Within PBE0-D3(BJ)//ωB97X-D3(BJ), the gas-phase dissociative electron attachment e⁻ + MoO(acac)2 → MoO(acac) + acac⁻ (acac: acetylacetonato) (remark: not checked against measurements; a ground state's spin is unsure) is found to have a thermochemical reaction threshold ΔE(0 K) of 1.45 eV.

Within HSE06 hybrid DFT, an O vacancy near the monoclinic-HfO2(001)/amorphous-SiO2 interface (0.2 Å into the monoclinic HfO2 from interface 1, at a site bonded to 2 Hf + 1 Si) (remark: one site in one model; one charge is only metastable; the defect moves or rebonds away from this site; this method missed its lab check) is found to have an ε(+2/+1) − E_VBM (monoclinic HfO2) of 6.41 eV, a (+2/+1) charge transition level below the CBM of monoclinic HfO2 of -0.73 eV, a thermodynamic transition level ε(+2/+1) relative to the valence band maximum of amorphous SiO2 of 6.95 eV and a trap level (+2/+1) below E_C of a-SiO2 of 0.52 eV.

Within HSE06 hybrid DFT, interstitial Mg in diamond cubic Si (space group Fd-3m) (in the lowest form on its migration path) (remark: the same calculation in r2SCAN missed its lab check) is found to have a triply degenerate eigenvalue of the elastic dipole tensor (q = +2, E_F = E_v, > 0 for dilatation of the crystal) of 8.4 eV.

A surface Ir atom (bonded to 9 Ir, and to O of the adsorbate; level with the adsorbate-free surface's top heavy atom; one of 4 alike) beside reacted RuO4 (split into O3Ru (on Ir) and O (on Ir)) on pristine Ir(111) (coverage = 0.98/nm2) was studied in PBEsol ΔSCF on r²SCAN+rVV10 geometries (remark: its lab check passed, but had no case like this; other products may be lower), where its Ir 4f7/2 core-level binding energy relative to E_F (calibrated against one experimental peak) equals 60.69 eV and its Ir 4f7/2 binding energy shift relative to the substrate peak equals -0.11 eV.